Computed values

Crystal; Symmetry; Case; Functional; Remark; Total osmium spin population [electrons]; Total silicon spin population [electrons]
diamond cubic Si; Fd-3m, No. 227; Os interstitial defect, charge +1, spin 1/2, about D2d symmetry; HSE06; sensitive to the k-mesh; 0.46; 0.54